Formula, Symmetry, System, Functional, Result
tetragonal Cu3SiTe4, "I-42m, No. 121", (112)-oriented surface, r2SCAN+rVV10, surface energy 0.62 J/m2
double perovskite Ba2ErSbO6, -, -, HSE06 hybrid DFT, energy of formation -2.78 eV/atom